Computed values

crystal; system; functional; remark; bond length N-Si [Å]; bond length N-Si (to the adsorbate) [Å]
β-Si3N4 (0001) surface without adsorbates; "surface N atom (bonded to 2 Si, and to Si of the adsorbate; 0.2 Å below the adsorbate-free surface's top heavy atom) beside reacted SiH2(NEt2)2 (split into C8H21N2Si (on N and Si) and H (on Si)), surface coverage 0.67 nm⁻²"; r2SCAN+rVV10; "the surface is metastable, as it has a lower form; other products may be lower"; 1.76; 1.71